Calculated properties

compound, space group, case, method, remark, E_form [eV]
Ge3Bi2S6, R3m, "neutral Bi interstitial, 33-atom cell, from the pure elements", r2SCAN+rVV10, -, 0.85
AgNiPtO4, Imma, "neutral Ag vacancy, 28-atom cell, from the pure elements", GGA-PBEsol, -, 0.43
orthorhombic germanium monosulfide, Amm2, "neutral germanium antisite on the sulfur site (4-fold site), 24-atom cell, Ge-rich", DFT-LDA, doubtful: it includes the strain energy of another functional's geometry, 1.60
hexagonal HfTa3C2, P6_3/mmc, "neutral oxygen interstitial defect, 48-atom cell, from the pure elements", GGA-PBEsol, -, -4.81
triclinic SrPtAu11, P-1, "neutral vacancy on the gold sublattice (site 2 of 7), 26-atom cell, from the pure elements", vdW-DF-cx, doubtful: it includes the strain energy of another functional's geometry, 1.47
triclinic In5GaSe3S3, P1, "neutral indium self-interstitial, 36-atom cell, from the pure elements", r2SCAN+D3(BJ), -, 1.70
triclinic MgCdZn8Te10, P1, "neutral hydrogen interstitial defect, 40-atom cell, from the pure elements", r2SCAN+D3(BJ)-ATM, doubtful, 2.11
Pb7SnS6Se2, P-1, "neutral Pb vacancy (next to 3 S and 3 Se), 32-atom cell, from the pure elements", GGA-PBEsol, -, 1.58
orthorhombic BaLaNO, Pmc2_1, "neutral vacancy on the oxygen sublattice, 32-atom cell, from the pure elements", r2SCAN meta-GGA, doubtful: it relaxed to a cell whose proportions differ from the given one's by over 8%, 6.07
triclinic NbWS4, P1, "neutral hydrogen interstitial defect, 36-atom cell, from the pure elements", HSE06+D3(BJ), doubtful: it includes the strain energy of another functional's geometry, -0.30
Pd6NiCu, P4/mmm, "neutral Ni-on-Cu antisite, 32-atom cell, from the pure elements", r2SCAN meta-GGA, "doubtful: the cells may be in different spin or electronic states, so their differences needn't come from the stated change", 0.34
orthorhombic scandium(III) telluride, Immm, "neutral vacancy on the scandium sublattice, 45-atom cell, Te-rich", GAM, doubtful: it includes the strain energy of another functional's geometry, 1.05
trigonal Mg3Y3PdGa2, P31m, "neutral vacancy on the yttrium sublattice, 27-atom cell, from the pure elements", rMS-RPBEl, doubtful: it includes the strain energy of another functional's geometry, 3.44
La2Co3PtAs4, P-4m2, "neutral La-on-Co antisite (4-fold site), 30-atom cell, from the pure elements", r2SCAN meta-GGA, doubtful: it includes the strain energy of another functional's geometry, 0.91
tetragonal CaPdRhGe2, I-4m2, "neutral calcium self-interstitial, 25-atom cell, from the pure elements", mBEEF, doubtful: it includes the strain energy of another functional's geometry, 4.52
rhombohedral YZnAsO, R-3m, "neutral vacancy on the yttrium sublattice, 32-atom cell, from the pure elements", GGA-PBEsol, -, 6.42